DFT results

Compound & Space group & System & Theory & Remark & Result \\
\hline
D03 Fe$_3$Si & - & non-spin-polarized & rev-vdW-DF2 & doubtful: it includes the strain energy of another functional's geometry & relative energy vs. the run started from ferromagnetic order 288.8 meV per Fe atom \\
Fe$_4$Ir & I4/m, no. 87 & (100) biaxial strain, ε = +2.4% & MS1 & - & net spin moment 2.20 μB per atom \\
Sb3Te3O & P63/m & - & DFT (PBEsol) & - & mean atomic volume 29.5 A^3/atom \\
CoReSe4 & Cmmm & - & DFT (PBEsol) & - & formation energy -0.05 eV/atom \\
Sn$_6$Al$_2$PN & C2/m, no. 12 & - & r2SCAN meta-GGA & - & mean atomic volume 22.0 A^3/atom \\
C$_3$H$_7$PO$_2$ & P-1, no. 2 & pressurized to 1 GPa & r²SCAN+D3(BJ) & - & mean atomic volume 9.3 A^3/atom \\
P$_2$Te$_2$S & R-3m, no. 166 & - & HSE06+D3 & - & computed bandgap 0.71 eV \\
C3H5N9 & P-1 & -2% biaxial strain in the (001) plane & rVV10 & - & electron effective mass 2.40 m₀ \\
TiGe & Cmmm & - & GW (G0W0@PBEsol) & - & electronic density of states near the Fermi level (within about 0.2 eV) 0.501 states/eV per atom; mean Fermi speed 4.050 10⁵ m/s \\
ordered CsMg$_{0.5}$Zn$_{0.5}$P & P-4m2, no. 115 & - & PET-OMat-S (machine-learned potential) & - & K$_0$ 19 GPa \\
SnMn$_3$STe$_3$ & P3m1, no. 156 & - & SevenNet-l3i5 (machine-learned potential) & - & formation energy -0.16 eV/atom \\
ZrTaFe3Co & R3m & - & MS-PBEl & - & computed bandgap 0.00 eV \\
V$_5$CuFe$_4$ & P4/mmm, no. 123 & - & r2SCAN meta-GGA & doubtful: it relaxed to a cell whose proportions differ from the given one's by over 8% & electronic density of states near the Fermi level (within about 0.2 eV) 0.764 states/eV per atom; maximum site-projected spin moment 2.566 μ_B \\
Ni$_6$CuAgGa$_4$ & I4/mmm, no. 139 & - & HSE06 hybrid DFT & - & mean atomic volume 12.2 A^3/atom \\
Nb$_2$VNi & Ama2, no. 40 & +1.6% uniaxial strain parallel to [010] & PET-MAD-S 1.6 (machine-learned potential) & - & strain-induced change in total energy 1.865 meV per atom; stress along the uniaxial loading direction (positive for tension) 2.421 GPa \\
UHg$_2$ & P6/mmm, no. 191 & (0001) biaxial strain, ε = +3.6% & HSE06 hybrid DFT & - & net spin moment 1.14 μB per atom \\